When KMo₂AgC₂ in P-6m2 is calculated with PET-OMat-S (machine-learned potential), the compression modulus is 103 GPa.

When Ga4Al2AsN3P2 in C2 is calculated with PET-OMAD-S (machine-learned potential), the compression modulus is 115 GPa.

When ordered Al₂Sn₀.₅Si₀.₅O₅ in Amm2 is calculated with DFT-r2SCAN, the compression modulus is 210 GPa.

When TaWO4 in Cmmm is calculated with PET-MAD-S 1.6 (machine-learned potential), the compression modulus is 277 GPa.